Simulation summary

| compound | space group | system | theory | remark | me* [mₑ] |
|---|---|---|---|---|---|
| C₆HF₂N₃O₆ | C2 | under an applied pressure of 1.5 GPa | TASK | doubtful | 5.38 |
| Ba₂Sr₂Se₃Te | I4/mmm | under an applied pressure of 2 GPa | r²SCAN | - | 0.38 |